Computed values

Sc2YAl2N5 (R3m), -1.5% biaxial strain in the (0001) plane by DFT-LDA → calculated band gap 0.00 eV
La2Y2PSbBi2 (P2/m), -1.2% biaxial strain in the (100) plane by DFT-LDA → density of states within about 0.2 eV of the Fermi level 0.169 states/eV per atom, energy relative to the unstrained cell 2.549 meV/atom, mean in-plane stress, positive in tension -1.159 GPa
ScV3B8 (scandium vanadium boride) (P6/mmm, hexagonal) by TM → volume 8.2 Å³/atom
Mg-Sc-Pd compound Mg2ScPd2 (C2/m, monoclinic), uniaxially strained by +1.6% along [001] by r2SCAN meta-GGA → volume 17.6 Å³/atom
Ag-Al compound Ag4Al3 (Immm, orthorhombic), (001)-plane biaxial strain: -2% by DFT (PBEsol) → density of states within about 0.2 eV of the Fermi level 0.242 states/eV per atom, energy relative to the unstrained cell 6.129 meV/atom, mean in-plane stress, positive in tension -3.276 GPa
K2CaSnGeS4 (Cm) by SevenNet-0+D3(BJ) (machine-learned potential) → highest zone-centre vibration of the computed cell 292.3 cm⁻¹
MgBaAsBr (P4/nmm, tetragonal) by DFT-LDA (remark: doubtful) → mean electronic relative permittivity 7.376, long-wavelength refractive index (mean over directions) 2.716
ZrMoP (zirconium molybdenum phosphide) (P-62m, hexagonal) by DFT (PBEsol) → density of states within about 0.2 eV of the Fermi level 0.426 states/eV per atom